Computed values

| formula | space group | case | functional | remark | result |
|---|---|---|---|---|---|
| Zr5Cu3 | P4/mmm, tetragonal | V_Cu^{×} (12-fold site), supercell of 32 atoms | GGA-PBEsol | doubtful: the cells may differ in a second way, such as a distortion that only some of them made, so their differences needn't come from the stated change | density of states within about 0.4 eV of the Fermi level 0.872 states/eV per atom |
| CrRu2 | P6_3/mmc, hexagonal | - | DFT-LDA | doubtful: it includes the strain energy of another functional's geometry | formation energy 0.1 eV/atom |